Simulation summary

r2SCAN gives a neutral Se-on-S antisite (site 3 of 3) in Pb6S5Se (P2/m) (24-atom cell) an average displacement of first-nearest-neighbor atoms away from the defect site of 0.050 Å and a displacement d<sub>max</sub> of the most displaced host atom of 0.052 Å.
PBEsol predicts that the (110) surface of cubic strontium difluoride (film 4.1 angstroms in thickness) has a mean NN distance of 2.353 Å, a film thickness measured between the outermost atomic centers of 2.068 Å and a shortest interatomic contact of 2.353 Å.
r2SCAN+rVV10 predicts that TiO<sub>2</sub> (titanium(IV) oxide) (Fd-3m, cubic) has a calculated largest eigenvalue gap in the neighborhood of the Fermi level of 3.801 eV and a calculated energy of the lowest unoccupied state relative to the highest occupied state of 3.801 eV. Experiment gives TiO2 (phase not stated) a band gap of 3.2 eV.
RPBE gives the (010) surface of Ni<sub>2</sub>PAs (C2/m, monoclinic) (film 7.0 angstroms in thickness) a work function of 4.53 eV.
PBEsol gives the (101) surface of KFe<sub>2</sub>As<sub>2</sub> (I4/mmm, tetragonal) (film 3.6 angstroms in thickness) a mean NN distance of 2.513 Å, a film thickness measured between the outermost atomic centers of 2.661 Å and a shortest interatomic contact of 2.309 Å.
MACE-MPA-0 (machine-learned potential) predicts that Ca<sub>2</sub>MgNi<sub>3</sub>H<sub>9</sub> (P-3m1, trigonal) has a K<sub>0</sub> of 94 GPa.
PBE+D3(BJ) gives Bi<sub>2</sub>PCl<sub>2</sub>I (Pmn2<sub>1</sub>, orthorhombic) a ΔH<sub>f</sub> of -0.60 eV/atom.
PBE predicts that the (110) surface of Sc<sub>3</sub>Al<sub>2</sub>N<sub>5</sub> (I4/mmm, tetragonal) (film 4.3 angstroms in thickness) has an ionization potential (IP) of 3.56 eV.